DFT results

When BaLa2Au6 (space group No. 191) is calculated with r2SCAN meta-GGA, the incompressibility is 72 GPa.
When TbBi2O4I (space group P4/mmm) is calculated with r2SCAN shifted to the HSE06 gap (remark: 4f levels left out), the calculated absorption onset relative to the band gap is 0.53 eV, the photon energy at which the direct absorption coefficient reaches 10 μm⁻¹ is 3.54 eV, the direct absorption coefficient at 589 nm is 0.00 per μm and the ideal solar cell efficiency η (thickness L = 0.5 μm, direct absorption) is 6.9 %.